We ran HSE on LuAlF6 (P2_1/c) and found that its computed least direct gap is 9.74 eV.

We ran HSE on Zn4P2Se (P4_2/nmc) and found that its computed least direct gap is 1.72 eV.

When BaZr2SbTe5 (Imm2) is calculated with r2SCAN+rVV10, from the optical spectrum, the plasma energy of the free electrons is 3.81 eV.

When NaTaO3 (R3m) is calculated with r2SCAN, of the electrons alone, the refractive index is 2.133 and the birefringence is 0.016.

When NaVSb2 (P-6m2) is calculated with GGA-PBEsol, the volume is 23 Å³ per atom.

We ran r2SCAN+rVV10, averaged at 300 K on Tl2TeCl6 (Fm-3m) and found that its mean hole mass is 2.85 mₑ.

When KCuS (P21/m) is calculated with HSE, the net magnetic moment is 0.0 μB per atom.

When NbSCl (R3m) is calculated with vdW-DF-cx, the density is 4.67 g/cm³.

When LiZrRuGe (F-43m) is calculated with r²SCAN, the density is 7.46 g/cm³, the energy above competing phases is 165 meV/atom, the cohesive energy is 4.87 eV/atom and the states at Fermi level is 1.11 per eV per atom.

We ran GGA-PBEsol on CaTaN2 (Fd-3m) and found that its density is 8.78 g/cm³ and its states at Fermi level is 0.22 per eV per atom.

We ran a symmetry test for piezoelectricity on LiSrBr3 (P6_3/mmc) and found that its largest harvesting figure e31,f²/ε is 0.0 GPa, its hydrostatic piezoelectric coefficient is 0.0 pC/N, its largest piezoelectric shear coefficient is 0.0 pC/N and its largest coupling of a shear thickness vibration is 0.0 %.

We ran HSE on WOI4 (I4/m) and found that its computed least direct gap is 0.20 eV.

When orthorhombic LaYO3 (Pnma) is calculated with r2SCAN, of the electrons alone, at long wavelengths, the refractive index is 2.061 and the birefringence is 0.062.

We ran r2SCAN+rVV10 on C5H4 (C2/m) and found that its mean electron effective mass is 0.71 electron masses.

When Cs2Ge2O3 (R-3m) is calculated with r²SCAN, the formation energy is -1.5 eV per atom.

When chalcopyrite CaGeN2 is calculated with HSE, the computed band gap is 4.1 eV.

When BaIrTlH6 (F-43m) is calculated with at 0 K, r2SCAN, the largest clamped Pockels coefficient r is 10.02 pm/V, the clamped n³r in the best direction is 95.4 pm/V and the largest clamped n³r over the permittivity along the field is 7.67 pm/V.

When LaSbSe (P4/nmm) is calculated with rev-vdW-DF2, the formation energy is -1.6 eV per atom.

We ran r2SCAN with independent particles and HSE06's gap on NaInZrBr6 (R3) (gap: HSE06, wavelength: 589, thickness: 500) and found that its electronic permittivity by independent particles is 4.42.

When Ho2CuSb4 (P4_2/nmc) is calculated with r2SCAN+rVV10 (remark: 4f moments left out), the net magnetic moment is 0.0 μB per atom.

We ran r2SCAN+rVV10 on MgHf2N3 (P-3m1) and found that its computed band gap is 0.0 eV.

When BiNbO4 (C2/c) is calculated with r²SCAN, the electronic permittivity by r2SCAN is 6.15.

When CeSiO4 (I4_1/amd) is calculated with HSE, the computed band gap is 3.2 eV.

We ran r²SCAN on SrMg2N2 (P-3m1) and found that its net magnetic moment is 0.0 μB per atom.